Calculations on a B_Si-F_O pair in tetragonal HfSiO₄ (hafnium(IV) silicate) (space group I4₁/amd, No. 141) (charge +1, spin 1/2, about Cs symmetry, nucleus: F with 2 Hf at 2.10 to 2.23 Å, 1 B at 2.23 Å and 1 O at 2.39 Å, part of the defect, 2.42 Å from the atom with the most spin) with hybrid DFT (HSE06) yield a N↑ − N↓ in the atom's Voronoi cell of -0.001 electrons.
With rev-vdW-DF2 with HSE06 band edges, we obtain for interstitial Pt in rhombohedral Sb2Te3 (space group R-3m) (with the pure elements as reservoirs) (remark: an unsure finite-size correction; a lower state may be missing; not checked against measurements) a formation energy for E_F in the middle of the band gap of 0.69 eV and an energetically most favorable charge state, Fermi level halfway between VBM and CBM of 0.00 e.
Calculations on the reaction O-H* + SiH2(NEt2)2 → O-SiH2(NEt2)* + HNEt2 (first ligand exchange) on chlorine-treated α-Al₂O₃(0001) carrying 5.1 terminal Cl/nm² and 5.1 bridging OH/nm² (lateral cell area of 1.37 nm²) with ωB97M-V//r2SCAN+rVV10 (remark: not checked against measurements) yield an energy of adsorption before reaction, with negative values for bound states of -0.61 eV, a reaction energy from separated reactants to separated products of 0.37 eV, a ΔE_rxn from the separated reactants to the separated products, at the most favourable site found of -0.40 eV, a reaction energy from separated reactants to adsorbed products, before desorption of -0.04 eV and an energy needed to release the adsorbed product into the gas phase of 0.41 eV.
With HSE06 on r2SCAN geometries, we obtain for an O atom (bonded to 1 In, 1 Ga and 1 Zn; 3.22 Å from the defect) at an O vacancy (charge +2; the missing O was bonded to 2 In and 2 Ga; nearest metals In at 2.2 Å, Ga at 2.3 Å, Ga at 2.4 Å, In at 2.7 Å and Ga at 3.3 Å) in amorphous InGaZnO₄ (a-InGaZnO₄) (remark: such values missed their lab check; a learned potential made the glass; the sign means little, as η is near 1) a ¹⁷O quadrupolar coupling constant C_Q of 4.31 MHz.
Calculations on polar orthorhombic (Pca21) Hf₀.₅Zr₀.₅O₂ with Ba on 3.12% of the cation sites and compensating vacancies on 1.56% of the O sites ((111) epitaxial film, biaxial strain of -3%, alloy modelled by one Zr₁₆Hf₁₅BaO₆₃ SQS, spatially uniform switching by oxygen transit through the metal planes, via Pbcm) with DFT (r2SCAN) (remark: the same calculation in r2SCAN+rVV10 missed its lab check; real films switch at far lower fields) yield an intrinsic E_c from the steepest slope of the path (forward) of 15.6 MV/cm and an intrinsic coercive field from max. dE/dP along the path, backward switching of 17.5 MV/cm.
With rev-vdW-DF2//r2SCAN+rVV10, we obtain for the reaction N-AlMe2* + NH2 → N-AlMe(NH2)* + Me (ligand's substitution by a radical; following N-H* + AlMe3 → N-AlMe2* + CH4; the grafted Al is bonded to one N and one NH2 of the surface) on AlN(10-10), with one NH2 on each top Al and one H on each top N (0.93 nm² cell) (remark: not checked against measurements) an E_a (relative to the adsorbed state) of 0.83 eV, a transition-state energy relative to the separated reactants of 0.45 eV and a reverse activation barrier measured from the adsorbed final state of 1.89 eV.
Calculations on the breakup of the adsorbed acetylacetonate complex Al(CH₃CH(CH₂)CH₃)(acac) into the adsorbates Al(acac) and CH₃CH(CH₂)CH₃ on aluminum/ruthenium-terminated RuAl(110) (acac: acetylacetonate) with optB88-vdW//rev-vdW-DF2 (remark: the same calculation in rev-vdW-DF2 missed its lab check) yield an activation barrier relative to the adsorbed reactant of 1.09 eV.
With r2SCAN+rVV10, we obtain for m-ZrO₂ (P21/c) with 1.56% N and 1.56% Cl on the anion sublattice (fully relaxed Zr₃₂O₆₂NCl supercell) a mean static relative permittivity at constant strain of 20.3, a smallest principal component of the clamped static dielectric tensor of 16.7, an intermediate principal value of the clamped static dielectric tensor of 21.3 and a largest principal static dielectric constant at fixed strain of 22.8.
With DFT (r2SCAN), we obtain for an In atom (neighbours O at 2.05, 2.11, 2.18 and 2.23 Å; H at 1.71 Å; nearest metal Ga at 3.21 Å; 1.71 Å from the defect) at an O vacancy holding one H (charge -1; as H on metal; the missing O was bonded to 2 In and 1 Ga; nearest metals In at 1.6 Å, Ga at 1.8 Å, In at 2.5 Å, Ga at 3.1 Å and Ga at 3.3 Å) in amorphous In-Ga mixed oxide with a molar In-to-Ga ratio of 1:2 (remark: such values missed their lab check, which had only other elements; a learned potential made the glass; metals trap two of the electrons, and in HSE06 such forms are almost never as stable as charge +1) a quadrupole coupling constant C_Q of ¹¹⁵In of -360 MHz and an electric field gradient asymmetry parameter of 0.32.
With DFT (r2SCAN), we obtain for a Zn atom (neighbours O at 1.89, 2.00, 2.23 and 2.30 Å; H at 1.74 Å; nearest metal In at 3.11 Å; 1.74 Å from the defect) at an O vacancy holding one H (charge +1; as H on metal; the missing O was bonded to 4 In and 1 Zn; nearest metals Zn at 2.1 Å, In at 2.3 Å, In at 2.3 Å, In at 2.5 Å and In at 2.7 Å) in amorphous In-Zn mixed oxide with a molar In-to-Zn ratio of 2:1 (remark: not checked against measurements; a learned potential made the glass; without the cell's charged background, about 0.2 eV higher per unit of positive charge; with the core hole its sign may differ) an initial-state Zn 1s binding energy relative to the average for zinc in the defect-free film of 0.60 eV and an initial-state ΔBE(Zn 1s) vs. the same atom without the defect of 0.63 eV.
With r2SCAN+rVV10, we obtain for the reaction O-H* + SiH2Me2 → O-SiHMe2* + H2 (first ligand exchange) on α-cristobalite SiO2(101) with 4.9 single silanols per nm² (1.63 nm² cell) a H–H separation in the transition state (bond formed in the reaction) of 0.90 Å, a TS bond length of the new Si-O bond of 2.14 Å, a TS bond length of the scissile O-H bond of 1.37 Å, a TS bond length of the scissile Si-H bond of 1.71 Å and a lower limit of the transition-state imaginary vibrational frequency of 915 1/cm.
Calculations on Y_Pd in hexagonal Pd₂Si (dipalladium silicide) (space group P6̄2m, No. 189) (lowest-energy inequivalent site, rich limits bounded by the elemental phases or spontaneous vacancy formation, competing compounds not considered) with optB86b-vdW on r2SCAN geometries (remark: not checked against measurements) yield a heat of solution of bulk yttrium at the Pd-rich limit of -0.64 eV and a heat of solution of bulk yttrium at the Si-rich limit of -1.65 eV.